Ti5Al11 (space group P4mm) was studied in optB88-vdW, where its average DOS within approximately ±0.4 eV of the Fermi level equals 0.458 states/eV per atom.
Within optB88-vdW, Ta4GaTe2Se2S4 (space group Imm2) is found to have an average DOS within approximately ±0.4 eV of the Fermi level of 0.346 states/eV per atom.
Within PBEsol, the point defect Ta_In in Pt-In compound PtIn2 (space group Fm-3m) (site fraction 1/16) is found to have an average DOS within approximately ±0.4 eV of the Fermi level of 0.477 states/eV per atom.
Within r2SCAN+SOC, the Mg-La-Pd-In compound Mg3La3PdIn2 (space group P-62m) is found to have an average DOS within approximately ±0.2 eV of the Fermi level of 0.834 states/eV per atom.
Within rVV10, a freestanding sheet of PtV2Se6 (platinum vanadium selenide) (space group C2/m) (2L) is found to have a vacuum work function of 5.46 eV.
Within PBEsol, the point defect Zn_Ge in D03 Fe3Ge (site fraction 1/8) is found to have a unit-cell edge length a of 5.636 Å, an average bond length at the dopant site (8 nearest neighbors) of 2.462 Å and a volumetric strain based on volume per atom of 0.228 %.
Cu9SbAs2S12 (space group I-42m) was studied in r2SCAN, where its average DOS within approximately ±0.4 eV of the Fermi level equals 0.205 states/eV per atom.
The (10-10) surface of Li2BaMg2Si2 (space group R-3m) (6.5 Å film) was studied in rMS-RPBEl (remark: doubtful: it includes the strain energy of another functional's geometry), where its specific surface energy equals 0.90 J m⁻².
Within HSE06, a (010)-oriented film of Nb-Mo compound NbMo4 (around 9 Å thick, {110} surface in the parent cubic setting) is found to have a calculated E_gap of 0.00 eV.
the Zr-Ta-Nb compound ZrTa3Nb4 (space group P4/mmm) was studied in rev-vdW-DF2, where its average DOS within approximately ±0.4 eV of the Fermi level equals 1.489 states/eV per atom.
A freestanding sheet of 1T-hafnium(IV) selenide (space group P-3m1) (1-layer slab) was studied in LDA, where its electron effective mass m* equals 0.31 m0.
the Cu2AlBS4 (100) surface (space group I-4) (12.7 Å thick layer) was studied in r2SCAN+rVV10 (remark: doubtful: the cells may differ in a second way, such as a distortion that only some of them made, so their differences needn't come from the stated change), where its calculated E_gap equals 1.18 eV.
Within HSE12s, the rock-salt indium(II) selenide (001) surface (8.7 Å thick layer) is found to have an average DOS within approximately ±0.2 eV of the Fermi level of 0.353 states/eV per atom.
Within HSE06, the point defect Sb_S (site 3 of 3) in Pb6S5Se (space group Pmmm) (site fraction 1/10) (remark: doubtful: a missing or small moment may come from starting with too little spin, or none) is found to have a net magnetic moment of the simulation cell (spin only) of 0.000 μ_B and a largest local magnetic moment (spin contribution) of 0.000 μ_B.
The point defect Pb_Sb in a sheet of antimony tritelluride (Pb doping level: 25%) was studied in HSE06 (remark: doubtful), where its vacuum work function equals 5.23 eV.
Within revTPSS, Ir4Sb4Se3S (space group R3) (remark: doubtful: it includes the strain energy of another functional's geometry) is found to have a ΔH_mix relative to IrSbSe (P213) and IrSbS (P213) of 7.875 meV atom⁻¹.